Simulation summary

scalar-relativistic Hartree-Fock run on two-atom system of uncharged Li and W in free space, lowest-energy state found, zero impact parameter, as a function of c.m. collision energy (remark: not checked against measurements; lacks spin-orbit coupling, which matters here) finished: minimum interatomic separation R_min in a collision at 1 eV = 2.056 Å, minimum interatomic separation R_min in a collision at 3 eV = 1.740 Å, minimum interatomic separation R_min in a collision at 10 eV = 1.350 Å, minimum interatomic separation R_min in a collision at 30 eV = 1.026 Å, minimum interatomic separation R_min in a collision at 100 eV = 0.751 Å
HSE06 run on amorphous HfO2 on amorphous InGaZn4O7, Hf atom (bonded to 5 O at 2.02 to 2.42 Å and 1 N at 2.16 Å; bonded to the added N; 0.3 Å into the amorphous HfO2 from the interface) at an O vacancy with added NH (charge 0; 1.2 Å into the amorphous InGaZn4O7 from the interface) in a stack (remark: one small model of the interface) finished: ground-state IAO charge of Hf = 1.48 e
PBEsol (partly with r²SCAN force constants) + T-matrix and Boltzmann transport run on zincblende gallium monoarsenide in F-43m, No. 216, substitutional barium on the gallium site (BaGa), charge state -1, off-center Ba, free-carrier scattering neglected (remark: the same calculation in r2SCAN missed its lab check on dopants that give free carriers; the defect's scattering is probably a little low; from a small supercell, whose images affect the defect strongly; rough, as an atom is too loosely held to be harmonic) finished: critical defect concentration for a 10% drop in κL at 300 K = 2.3e+18 cm⁻³, critical defect concentration for a 50% drop in κL at 300 K = 3.6e+19 cm⁻³
transition-state theory on optB88-vdW//r²SCAN+rVV10 run on W(110) (clean surface), reaction [C2H5O]* + HfCp(NMe2)3 → NMe2* + [C2H5O]Hf(C5H5)(NMe2)2 (HfCp(NMe2)3 = (cyclopentadienyl)tris(dimethylamido)hafnium) at a full inhibitor layer of ethanol (bound by EtOH → C2H5O* + ½ H2; 6.7 per nm²), 1.48 nm² periodic slab, gas held at 10 Pa (remark: not checked against measurements; an inhibitor lifts off the surface, over an unknown barrier; from a constrained structure, not a true saddle; the final products' energy is unknown; with estimated vibrations) finished: log10 of the net turnover frequency in s⁻¹ at 150 °C, neglecting competing reactions = -52.6, log10 of the net turnover frequency in s⁻¹ at 250 °C, neglecting competing reactions = -43.9, log10 of the net turnover frequency in s⁻¹ at 350 °C, neglecting competing reactions = -38.0
PBEsol run on a-SiO2 (4.1 OH/nm²), band of the antisymmetric C-H stretch of CH3 bonded to Si (6 modes per cell) at the reacting site after the step O-H* + SiMe3(OEt) → O-SiMe3* + EtOH, slab model with a cell area of 1.5 nm² (remark: not checked against measurements; one small patch, and a learned potential made the glass; the product may have lower forms; rough, from few k-points) finished: IIR per cell (in-plane, x + y) = 17 km/mol
HSE06 band edges on the r²SCAN+rVV10 line-up run on MFM capacitor at 0 V (ferroelectric: tetragonal P4mm PbTiO3 (001), both electrodes: Pt (001)), 16 cation planes thick, ending in TiO2 below and PbO above, fcc Pt strained to fit the film, abrupt single-domain model, polarized away from the top interface (remark: this method missed its lab check; a band edge is near the Fermi level in r2SCAN+rVV10, so carriers may spill into the film) finished: electron injection barrier at the electrode from which the polarization points away = 1.66 eV, electron barrier Φe at the interface with positive bound polarization charge = 0.56 eV, hole barrier Φh at the interface with negative bound polarization charge = 1.23 eV, p-type SBH (polarization into the interface) = 2.33 eV
rev-vdW-DF2 run on parallel InSe bilayer along the AbbA BccB → AbbA CaaC sliding path, biaxially strained by +1%, stacking written from the bottom layer up, anion sites capitalized (remark: the same calculation in r2SCAN+rVV10 missed its lab check; sensitive to the choice of valence shells) finished: domain wall (DW) width (shear type, Frenkel-Kontorova estimate) = 3.28 nm
LDA on r²SCAN+rVV10 geometries run on a free-standing (100) film of 6 cation layers cut from antipolar orthorhombic (Pbca) Hf0.5Zr0.5O2, indexed on a 10.0 × 5.2 × 5.1 Å cell, Hf and Zr in alternate planes, with 1 H2O taken up on each face per 27 Å² cell (remark: not checked against measurements) finished: energy with respect to the bulk monoclinic (P21/c) phase and isolated H2O at 0 K = 221.6 meV per cation, polymorph energy of the bulk from which the slab was cut, measured from the monoclinic (P21/c) bulk = 26.8 meV per cation
rev-vdW-DF2 run on transition state for diffusion of O into the Al-terminated θ-CuAl2(001) surface, θ_O = 1.4 atoms/nm², between the lowest surface minimum and the lowest subsurface minimum at depth ≤ 2.15 Å finished: vertical offset of O above the highest atoms of the clean substrate = -0.66 Å, d_min(O–Al) = 1.82 Å, Bader effective charge of O = -1.76 e
RPBE run on NiSi2 (fluorite, C1), Σ11 (113)[1-10] symmetric tilt GB, B on Si site, one solute per 0.72 nm² of boundary area (remark: not checked against measurements; the solute relaxes over 1 Å off that site) finished: E_seg at the most stable segregation site, relative to a substitutional site in bulk NiSi2 (negative if bound) = -1.09 eV
r²SCAN with HSE06 band edges run on baddeleyite (zirconium(IV) oxide), titanium interstitial (Ti_i), best-case growth conditions for incorporation, μ_Ti = -0.28 eV with the elemental standard state as zero (remark: a lower state may be missing; an unsure finite-size correction; not checked against measurements) finished: charge-state +4 formation energy (EF at the VB maximum) = -10.98 eV
r²SCAN+rVV10 run on one Ag atom on free-standing graphene with a single C vacancy under 4% biaxial tensile strain (remark: not checked against measurements; leaving the opening costs more) finished: energy barrier for passing through the monolayer from the landing site = 1.65 eV
RPBE run on Al diffusion along the Σ5 (310)[001] symmetric tilt grain boundary in fcc Cu (remark: the same calculation in r2SCAN missed its lab check) finished: substitutional Al energy relative to the most stable Al site there = 0.00 eV, energy of the Al–vacancy complex on Cu sites above the most stable Al configuration there = 0.58 eV, excess energy of interstitial or interstitialcy Al over the most favorable Al state there = 0.30 eV
r2SCAN run on self-trapped holes (a peroxide at charge +2) in amorphous In-Ga oxide (In:Ga = 1:1), on atoms within a few Å of an O site at the top of the valence band, originally bonded to Ga at 1.91 Å, In at 2.04 Å, In at 2.13 Å, Fermi level at the conduction band minimum, against the perfect film (remark: a learned potential made the glass; not checked against measurements, and a related check on crystals missed; a single hole may be bound too weakly; one site in one model) finished: E^f (q = +1) = 1.79 eV
PBEsol run on interstitial H at the Σ5 (310)[001] symmetric tilt grain boundary in fluorite CoSi2, one solute atom per 0.89 nm² (remark: not checked against measurements) finished: interstitial segregation energy from bulk CoSi2 at the lowest-energy segregation site (negative if exothermic) = -0.76 eV
LAK on r²SCAN geometries run on InGaZnO4 in a low-density amorphous state at 4.75 g/cm³, O atom (bonded to 2 In and 1 Ga at 1.82 to 2.13 Å), defect-free quenched configuration #2 (remark: such values missed their lab check; a learned potential made the glass) finished: C_Q(¹⁷O) = 4.15 MHz